Crystal, Symmetry, System, Functional, S-induced change in net cell magnetic moment (one atom added) [μB]
SrGd2O4, "Pnma, No. 62", S in an interstitial position (S_i), r2SCAN meta-GGA, 0.00
Zr2TaC3, I4/mmm, interstitial S, r2SCAN meta-GGA, 0.00
Ti5VC6, C2/m, interstitial S, r2SCAN meta-GGA, 0.00
Ni5B2, "C2/c, No. 15", S in an interstitial position (S_i), r2SCAN meta-GGA, 0.00
Ti3Ga2N, "P4132, No. 213", S in an interstitial position (S_i), r2SCAN meta-GGA, 0.00
Zr2TiN2, "C2/m, No. 12", S in an interstitial position (S_i), r2SCAN meta-GGA, 0.00
MgZr4N5, "I4/m, No. 87", S in an interstitial position (S_i), r2SCAN meta-GGA, 0.00
Hf2InN, "P63/mmc, No. 194", S in an interstitial position (S_i), r2SCAN meta-GGA, 0.00
ScHf4N5, "R-3m, No. 166", S in an interstitial position (S_i), r2SCAN meta-GGA, 0.00
V3N2, R-3c, interstitial S, r2SCAN meta-GGA, 1.25